{"formula": "an O vacancy with added N near the interface of amorphous HfO2 on amorphous In2O3", "case": "5.4 Å into the amorphous HfO2 from interface 1", "xc": "HSE06 hybrid DFT", "remark": "one site in one model; a metastable level; includes a wider rearrangement of the stack; this method missed its lab check", "trap energy E_T − E_V for the +3/+2 transition, with respect to the a-In2O3 valence band [eV]": 1.53, "trap energy E_T − E_V for the +2/+1 transition, with respect to the a-In2O3 valence band [eV]": 1.55}